## LiSr3CaGaAs4 (Cm, monoclinic)
GGA-PBE results
energy of mixing from LiCa4GaAs4 and LiSr4GaAs4 in the Cm structure: -12.67 meV/atom